Computed values

HSE06@PBE gives GaInB2N4 (I-4) a calculated widest DOS gap near the Fermi level EF of 3.974 eV and a calculated E_LUMO − E_HOMO of 3.974 eV.